DFT results

Sn2As3P (Cm), temperature: 900, bands: hse06, carriers: holes, doping: 19; strained cells' levels (r²SCAN, without spin-orbit coupling); hole deformation potential: 1.2 eV
WGd₆O₁₂ (R3̄, rhombohedral); HSE06; calculated minimum vertical gap between the valence and conduction bands: 4.46 eV; calculated energy gap including spin-orbit interaction: 4.27 eV